Calculated properties

At the rev-vdW-DF2 level, CdBe2Br6 (Pmm2) shows a volume of 26.8 Å^3/atom.
At the optB86b-vdW level, (CO₂)(Cl₂O) (Amm2, #38) shows a volume of 20.8 Å^3/atom.